Si2 adsorbed on Al3Sc(111) exposing both Al and Sc atoms by rev-vdW-DF2 -> smallest bond length between Si of the adsorbate and Al of the surface 2.50 Å, smallest bond length between Si of the adsorbate and Sc of the surface 2.66 Å, Si-Si bond length of the adsorbed species 2.38 Å